Computed values

We ran r2SCAN meta-GGA on hexagonal Cu$_3$Mo$_2$Ni$_3$ (No. 187) and found that its formation energy from the elements is 0.23 eV/atom. When monoclinic C$_4$HfNbSi$_2$ (No. 6) (2 + 2 superlattice) is calculated with PET-MAD-S 1.6 (machine-learned potential), the formation energy from the elements is -0.16 eV/atom.